Task: estimate the GGA-PBEsol result for Mn1 Si1 Sn5 V2 (C2) (ε_biax = +3.6% in the (001) plane) (remark: doubtful).
Answer: net magnetization 0.1 μB per atom